compound  system  functional  remark  binding energy (positive if bound) relative to interstitial F 0.2 Å into the monolayer MoS2 (Fermi level at the CBM of monolayer MoS2) [eV]
an S vacancy with added F near the interface of h-BN on monolayer MoS2  1.5 Å into the monolayer MoS2 from interface 1  HSE06+D3(BJ)  one site in one model; includes a wider rearrangement of the stack; a broken-symmetry spin state; not checked against measurements  1.2